clean C54 TiSi2(001) surface, Si atom (bonded to 2 Si and 2 Ti of the surface) of reacted SiCl2 (split into Si (on Si and Ti) and 2 × Cl (on Ti)), at a coverage of 0.64/nm² / PBEsol ΔSCF on r2SCAN+rVV10 geometries (remark: not checked against measurements; the thin slab distorts; the surface is metastable, as it has a lower form; other products may be lower) / XPS chemical shift of Si 2p3/2 vs. Si bonded to 2 Cl in SiCl2(g) (adsorbate-free surface work function added): -6.86 eV
bare Rh(111) surface, Si atom (in SiH; bonded to H, and to 3 Rh of the surface) of reacted SiH2 (split into SiH (on Rh) and H (on Rh)), at a coverage of 1.01/nm² / r2SCAN ΔSCF on r2SCAN+rVV10 geometries (remark: not checked against measurements; other products may be lower) / XPS chemical shift of Si 2p3/2 vs. Si bonded to 2 H in SiH2(g) (adsorbate-free surface work function added): -4.14 eV / silicon 2p3/2 chemical shift (initial-state part, relative to silicon bonded to 2 H in SiH2 vapour, after adding the work function of the surface without adsorbates): 0.34 eV / final-state (FS) term of the Si 2p3/2 CLS (ref. Si bound to 2 H in SiH2 gas, adsorbate-free surface WF added): -4.48 eV
Ir(111) slab with a p(2×2) array of O adatoms in threefold fcc positions (¼ monolayer), Si atom (bonded to 3 H and N) of intact adsorbed SiH3(NMe2), at a coverage of 0.98/nm² / RPBE ΔSCF on r2SCAN+rVV10 geometries (remark: not checked against measurements; at best metastable, as a reacted form is lower) / core-level Si 2p3/2 binding-energy shift (relative to Si bonded to 3 H and N in gaseous SiH3(NMe2), after adding the adsorbate-free surface's work function): -0.51 eV
clean GaAs(110), Si atom (in Cl3Si; bonded to 3 Cl, and to As of the surface) of the adsorbed product of the step Si2Cl6 → SiCl3* + SiCl3* (SiCl3 = trichlorosilyl), at a coverage of 0.74/nm² / HSE06 ΔSCF on r2SCAN+rVV10 geometries (remark: not checked against measurements; the product may have lower forms) / Si 2p3/2 BE shift (reference: Si attached to Si and 3 Cl in Si2Cl6 vapor): -1.39 eV
bare Pt(111) surface, Si atom (in SiH; bonded to H, and to 3 Pt of the surface) of reacted SiH2I2 (split into SiH (on Pt), H (on Pt) and 2 × I (on Pt)), at a coverage of 0.94/nm² / RPBE ΔSCF on r2SCAN+rVV10 geometries (remark: not checked against measurements; other products may be lower) / vacuum-referenced Si 2p3/2 binding-energy shift (work function of the adsorbate-free surface added) vs. gas-phase SiH2I2 (Si bonded to 2 H and 2 I): -2.67 eV
TiN(111) covered by 2/3 ML O + 1/3 ML OH, both on the N sites that continue the bulk lattice, Si atom (in SiH3; bonded to 3 H, and to O of the surface) of the adsorbed product of the step O-H* + SiH3(NiPr2) → O-SiH3* + HNiPr2, at a coverage of 1.08/nm² / r2SCAN ΔSCF on r2SCAN+rVV10 geometries (remark: not checked against measurements; an idealized termination; the product may have lower forms) / ΔBE(Si 2p3/2) vs. Si bonded to 3 H and N in SiH3(NiPr2)(g) (adsorbate-free surface work function added): -1.21 eV / initial-state part of the Si 2p3/2 shift (relative to Si bonded to 3 H and N in gaseous SiH3(NiPr2), after adding the adsorbate-free surface's work function): 0.38 eV / final-state (screening) part of the Si 2p3/2 shift (relative to Si bonded to 3 H and N in gaseous SiH3(NiPr2), after adding the adsorbate-free surface's work function): -1.59 eV
Si0.5Ge0.5(100)-(2×1) slab whose dimer atoms each carry one Cl, Si atom (in H8NSi3; bonded to 2 H and N, and to Cl of the surface) of reacted trisilylamine (split into ClH8NSi3 (with Cl from the slab, with no bond to the surface) and H (on Ge)), at a coverage of 0.82/nm² / HSE06 ΔSCF on r2SCAN+rVV10 geometries (remark: not checked against measurements; one random arrangement of the alloy; other products may be lower) / Si 2p3/2 binding energy shift relative to Si bonded to 3 H and N in gas-phase SiH3(NSi2H6): 0.07 eV
Ru(0001) surface with a monolayer of hydrogen adsorbed at fcc hollow sites, Si atom (in a molecule with no bond to the surface; bonded to N and 3 C) of intact adsorbed SiMe3(NMe2), at a coverage of 0.99/nm² / r2SCAN ΔSCF on r2SCAN+rVV10 geometries (remark: not checked against measurements; the hole is probably overscreened in this small cell) / core-level Si 2p3/2 binding-energy shift (relative to Si bonded to N and 3 C in gaseous SiMe3(NMe2), after adding the adsorbate-free surface's work function): -0.68 eV / final-state (screening) part of the Si 2p3/2 shift (relative to Si bonded to N and 3 C in gaseous SiMe3(NMe2), after adding the adsorbate-free surface's work function): -1.29 eV